DFT results

formula & space group & method & ΔE$_{mix}$ vs. P-4m2 Hf$_{2}$Cu$_{2}$SnSiAs$_{2}$ and P-4m2 Hf$_{2}$Cu$_{2}$SnSiP$_{2}$ [meV per atom] \\
\hline
Hf$_{2}$Cu$_{2}$SnSiAsP & No. 24 & DFT (r2SCAN) & 4.672 \\